| Compound | Symmetry | System | Method | Remark | Result |
|---|---|---|---|---|---|
| titanium trialuminide | I4/mmm | vacancy-mediated Cr diffusion, from Cr_Al plus V_Al, ground-state pair has Cr moved to the Ti sublattice, rich-limit chemical potentials from the elements or vanishing vacancy formation energy, competing compounds neglected | r2SCAN | this method missed its lab check; an upper bound; diffusion in real samples may be far faster | activation energy of diffusion with equilibrium vacancies, Ti-rich 2.80 eV; activation energy of diffusion with equilibrium vacancies, Al-rich 3.39 eV |
| rutile tin dioxide | P4<sub>2</sub>/mnm | Al–Sb defect pair (Al<sub>Sn</sub>–Sb<sub>Sn</sub>), charge +1, spin 1/2, about C1 symmetry, nucleus: Sn with 6 O at 2.06 to 2.09 Å, 3.67 Å from the atom with the most spin | HSE06 | the isotropic part lacks core polarization | a<sub>iso</sub>(¹¹⁹Sn) 21.4 MHz; ¹¹⁹Sn dipolar hyperfine coupling T (A∥ = a<sub>iso</sub> + 2T) -0.43 MHz |
| the aqueous equilibrium [Ru(C2H8N2)2(H2O)2]³⁺ + C2H8N2 ⇌ [Ru(C2H8N2)3]³⁺ + 2 H2O | - | ligand, in any protonation state: ethylenediamine | r2SCAN-D4/SMD//B3LYP-D4 with no outer waters | the same calculation in ωB97M-V/SMD missed its lab check; the method's mean absolute error on like measurements is 10.1 log units | log₁₀ K<sub>bind</sub> (25 °C) 20.0 |
| atomic Ta adsorbed on Al-terminated Al3Ta(110) precovered with 8.6 F per nm² | - | 1.4 nm² cell | RPBE//rev-vdW-DF2 | the same calculation in rev-vdW-DF2 missed its lab check on clean surfaces; the surface itself rearranges | formation energy with respect to Ta(s) 1.82 eV; adsorption energy penalty vs. the clean surface (positive = weaker binding) -0.20 eV |
| Hf(NMe2)4 adsorbed on AlN(10-10), with one NH2 on each top Al and one H on each top N | - | undissociated, 1.08 molecules/nm² | rev-vdW-DF2//r2SCAN+rVV10 | not checked against measurements | E<sub>ad</sub> (negative values indicate attraction to the surface) -0.82 eV |
| monoclinic zirconia | P2<sub>1</sub>/c | N–Y defect pair (N<sub>O</sub>–Y<sub>Zr</sub>), ground-state structure at each charge state q | r2SCAN | the supercell may bias an open shell's anisotropy; not checked against measurements | slope of defect formation energy vs. (001) biaxial tensile strain, charge state +3, Fermi level at VBM -60 meV/%; dE_f/dε (uniaxial stress ∥ [100], tensile ε > 0, q = +3, E<sub>F</sub> = E<sub>VBM</sub>) -38 meV/% |
| clean Si<sub>0.5</sub>Ge<sub>0.5</sub>(100)-p(2×2) surface with buckled dimers | - | one impact of a neutral 35 eV Ar atom, normal incidence (polar angle 0°), aim point 0.1 Å from the centre of the widest inter-atomic gap at the top, impact parameters 0.51 Å to Ge 2.9 Å below the top and 1.52 Å to Ge 4.3 Å below the top, slab temperature 0 K | r2SCAN+rVV10 on r2SCAN geometries | not checked against measurements; not converged with the k-mesh; one trajectory, not a mean | total-energy difference, final state (relaxed slab, departed species at rest) minus initial state (undisturbed slab, free projectile) 4.52 eV |
| SiH2Cl2 adsorbed on Si-terminated Mo3Si(110) precovered with 14.8 F per nm² | - | 1.35 nm² cell | rev-vdW-DF2 | this method missed its lab check on clean surfaces; the surface itself rearranges; the layer rearranges into a lower form than its reference; it may split as it lands; an adsorbed state may be short-lived; may include a further rebuilding of the surface; it binds differently on the clean surface | adsorption energy penalty vs. the clean surface (positive = weaker binding) 1.25 eV |
| Al at the coincidence boundary between Cu (111) and W (110) | - | interfacial solute density of one atom per 1.11 nm², 10:8 surface cells in coincidence at 5.3°, tungsten layer strained by -0.3% and -2.3% | PBEsol | not checked against measurements; an idealized interface, with no sites tried inside the W | energy change on moving the solute from a substitutional site in bulk Cu to the most stable segregation site -0.13 eV |
| corundum (alumina) | - | Ca–Cl defect pair (Ca<sub>Al</sub>–Cl<sub>O</sub>), charge +2, spin 1, about C1 symmetry, nucleus: O with 3 Al at 1.88 to 1.95 Å, 1 O at 2.13 Å and 1 Ca at 2.18 Å, 5.85 Å from the atom with the most spin | HSE06 | - | net p-electron spin within the atom's projector augmented-wave sphere 0.383 electrons |
| wurtzite ZnO co-doped with Na (16.7% of cation sites) and B (16.7% of cation sites) | - | zero external stress, random alloy modelled by one Zn<sub>32</sub>Na<sub>8</sub>B<sub>8</sub>O<sub>48</sub> SQS | LDA | not checked against measurements | √(C<sub>33</sub>^D/ρ) 5.73 km s⁻¹ |
| cubic boron nitride | - | Ar at an interstitial site | DD-RSH-CAM | the carriers may be the host's own; a lower state may be missing; this method missed its lab check | highest stable charge state 2 e; q<sub>min</sub> (lowest stable charge state) -2 e |